According to r²SCAN-D4/SMD//B3LYP-D4, H$_{3}$PO$_{4}$-mediated Si–O bond scission in the SiO$_{2}$ model cluster Si(OH)$_{2}$F-OSi(OH)$_{3}$ in water (6 additional explicit water molecules, 1 M etchant, associative mechanism) (remark: this method missed its lab check; the change with temperature is unreliable) has a log10 of the Eyring rate per bond in s⁻¹ (80 °C, 1 mol/L of etchant) of 3.7 and a log10 of the Eyring rate per bond in s⁻¹ (160 °C, 1 mol/L of etchant) of 3.1.
According to r²SCAN-D4/SMD//B3LYP-D4, HF attack on the Ge–F bond of Ge(OH)$_{3}$-F in aqueous solution, with H$_{3}$O⁺ present (reactants plus 3 explicit H2O, preformed etchant complex conc. 1 M, associative mechanism) (remark: this method missed its lab check; the change with temperature is unreliable) has a log10 of the Eyring rate per bond in s⁻¹ (80 °C, 1 mol/L of preassociated etchant) of 6.5.
According to r²SCAN-D4/SMD//B3LYP-D4, the aqueous cleavage of the Si-Ge bond of Si(OH)-Ge at a corner of a ten-atom cage cut from silicon and capped with H, as on a (111) face, with Si elsewhere (a cluster model of SiGe) by HF2⁻ (3 additional explicit water molecules, 1 M etchant, associative mechanism) (remark: this method missed its lab check; the change with temperature is unreliable; rough, as its top isn't a saddle; ωB97M-V's barriers for Ge and SiGe are far above those from measured etch rates) has a log10 of the Eyring rate per bond in s⁻¹ (80 °C, 1 mol/L of etchant) of 3.7.
At the r²SCAN-D4/SMD//B3LYP-D4 level, the aqueous cleavage of the Y-O bond of YCl2(H2O)-OY(OH)2(H2O) (a cluster model of Y2O3) by HCl (3 further explicit waters, etchant at 1 mol/L, its parts already together, a path on which the metal first binds the new group) (remark: this method missed its lab check; the change with temperature is unreliable; the metal has fewer neighbors than in many solids, so may react far more easily than its film; the metal may hold too few waters; ωB97M-V's barriers on metals are below measured ones; forms with a further bridge, which can be much lower, were left out) shows a log10 of the Eyring rate per bond in s⁻¹ (80 °C, 1 mol/L of preassociated etchant) of 6.0.
According to PBE0-D3(BJ)/SMD//B3LYP-D4, the aqueous In(OH)$_{2}$(H$_{2}$O)-OIn(OH)$_{2}$(H$_{2}$O) + H$_{2}$PO$_{4}$⁻ reaction (In–O cleavage, In$_{2}$O$_{3}$ cluster model) (3 added explicit waters, c(etchant) = 1 mol/L, via initial addition of the new group to the metal) (remark: this method missed its lab check; the change with temperature is unreliable; the metal has fewer neighbors than in many solids, so may react far more easily than its film; the metal may hold too few waters; ωB97M-V's barriers on metals are below measured ones; forms with a further bridge, which can be much lower, were left out) has a log10 of the Eyring rate per bond in s⁻¹ (80 °C, 1 mol/L of etchant) of 6.9 and a log10 of the Eyring rate per bond in s⁻¹ (160 °C, 1 mol/L of etchant) of 7.9.
According to ωB97M-V/C-PCM//B3LYP-D4, Ge–O bond breaking by HF(aq) in the oxide of SiGe modeled as a Ge(OH)$_{3}$-OSiH$_{3}$ cluster (no further explicit waters, etchant at 1 mol/L, associative path) (remark: this method missed its lab check; the change with temperature is unreliable) has a log10 of the Eyring rate per bond in s⁻¹ (80 °C, 1 mol/L of etchant) of 1.0.
At the LC-ωPBE-D3(BJ)/SMD//B3LYP-D4 level, the aqueous reaction of water with the MoO$_{3}$ model cluster MoO$_{2}$(OH)-OMoO$_{2}$OH that breaks the Mo–O bond (extra explicit H2O: 6, medium: pure water, reaction: hydrolysis) (remark: this method missed its lab check; the change with temperature is unreliable; the metal has fewer neighbors than in many solids, so may react far more easily than its film; the metal may hold too few waters; ωB97M-V's barriers on metals are below measured ones; forms with a further bridge, which can be much lower, were left out) shows a log10 of the Eyring rate per bond in s⁻¹ (80 °C, in pure water) of 4.7 and a log10 of the Eyring rate per bond in s⁻¹ (160 °C, in pure water) of 6.1.
At the DLPNO-CCSD(T)/CBS//B3LYP-D4 plus ωB97M-V/SMD solvation level, the aqueous cleavage of the Si-C bond of Si(OH)3-CH3 (a cluster model of a low-k organosilicate) by HF2⁻ (no further explicit waters, etchant at 1 mol/L, associative path) (remark: this method missed its lab check; the change with temperature is unreliable; B3LYP-D4 and ωB97M-V disagree, so the saddle may be misplaced; with so few waters the barrier may be far off) shows a log10 of the Eyring rate per bond in s⁻¹ (80 °C, 1 mol/L of etchant) of -8.8.
According to LC-ωPBE-D3(BJ)/SMD//B3LYP-D4, Si–N bond cleavage in the silicon nitride cluster model Si(NHSiH$_{3}$)$_{2}$(NH$_{2}$)-NH$_{2}$ by two HF molecules in aqueous solution (reactants plus 3 explicit H2O, preformed etchant complex conc. 1 M, associative mechanism) (remark: this method missed its lab check; the change with temperature is unreliable; ωB97M-V's Si-N barriers are far below those from measured etch rates) has a log10 of the Eyring rate per bond in s⁻¹ (80 °C, 1 mol/L of preassociated etchant) of 7.3.
According to r²SCAN-D4/SMD//B3LYP-D4, the attack of HF(aq) that breaks the Si–N bond of Si(NH$_{2}$)$_{2}$(OH)-NHSiH$_{3}$ (a cluster representing silicon nitride) (2 additional explicit water molecules, 1 M etchant, associative mechanism) (remark: this method missed its lab check; the change with temperature is unreliable; probably overstates the barrier, as another protonated group would leave first; a deeper minimum may come first, from which it would be higher; ωB97M-V's Si-N barriers are far below those from measured etch rates) has a log10 of the Eyring rate per bond in s⁻¹ (80 °C, 1 mol/L of etchant) of 6.3.
According to r²SCAN-D4/SMD//B3LYP-D4, the aqueous cleavage of the Ge-Ge bond of GeH3-GeH3 (a cluster model of germanium) by HF2⁻ with NH4⁺ (3 additional explicit water molecules, 1 M preassociated etchant, direct pathway without adduct formation) (remark: this method missed its lab check; the change with temperature is unreliable; ωB97M-V's barriers for Ge and SiGe are far above those from measured etch rates) has a log10 of the Eyring rate per bond in s⁻¹ (80 °C, 1 mol/L of preassociated etchant) of -9.6.
According to PBE0-D3(BJ)/SMD//B3LYP-D4, the aqueous cleavage of the Si-Si bond of SiH-Si at a corner of a ten-atom cage cut from silicon and capped with H, as on a (111) face (a cluster model of silicon) by NH2O⁻ (3 further explicit waters, etchant at 1 mol/L, associative path) (remark: this method missed its lab check; the change with temperature is unreliable) has a log10 of the Eyring rate per bond in s⁻¹ (80 °C, 1 mol/L of etchant) of -0.6.
According to PBE0-D3(BJ)/SMD//B3LYP-D4, Ta–O bond cleavage in TaO(OH)$_{2}$-OTaO(OH)$_{2}$ (a cluster model of Ta$_{2}$O$_{5}$) by F⁻ in aqueous solution (4 added explicit waters, c(etchant) = 1 mol/L, via initial addition of the new group to the metal) (remark: this method missed its lab check; the change with temperature is unreliable; the metal has fewer neighbors than in many solids, so may react far more easily than its film; the metal may hold too few waters; ωB97M-V's barriers on metals are below measured ones; forms with a further bridge, which can be much lower, were left out) has a log10 of the Eyring rate per bond in s⁻¹ (80 °C, 1 mol/L of etchant) of 4.9.
At the ωB97M-V/C-PCM//B3LYP-D4 level, neutral Si–N hydrolysis of Si(NH$_{2}$)$_{2}$(OH)-NHSiH$_{3}$ (Si3N4 cluster model) in water (6 additional explicit water molecules, pure water, associative mechanism) (remark: this method missed its lab check; the change with temperature is unreliable; ωB97M-V's Si-N barriers are far below those from measured etch rates) shows a log10 of the Eyring rate per bond in s⁻¹ (80 °C, in pure water) of 2.8 and a log10 of the Eyring rate per bond in s⁻¹ (160 °C, in pure water) of 2.7.
According to PBE0-D3(BJ)/SMD//B3LYP-D4, water attack on the Si-O bond of Si(CH$_{2}$CH$_{2}$CF$_{3}$)(OH)$_{2}$-OSiH$_{3}$ that cleaves it with H$_{3}$PO$_{4}$ assistance, in aqueous solution (cluster model of a low-k dielectric or silane monolayer) (3 additional explicit water molecules, 1 M etchant, associative mechanism) (remark: this method missed its lab check; the change with temperature is unreliable) has a log10 of the Eyring rate per bond in s⁻¹ (80 °C, 1 mol/L of etchant) of -2.7 and a log10 of the Eyring rate per bond in s⁻¹ (160 °C, 1 mol/L of etchant) of -2.2.
At the PBE0-D3(BJ)/SMD//B3LYP-D4 level, the reaction in which HO$_{2}$⁻ in water oxidizes the silicon–silicon bond of the Si model cluster Si(SiH$_{3}$)(OH)$_{2}$-SiH$_{3}$ (1 extra explicit H2O, etchant concentration 1 mol/L, multi-step oxidative route) (remark: this method missed its lab check; the change with temperature is unreliable; rough, as its top isn't a saddle; with so few waters the barrier may be far off) shows a log10 of the Eyring rate per bond in s⁻¹ (80 °C, 1 mol/L of etchant) of 8.2.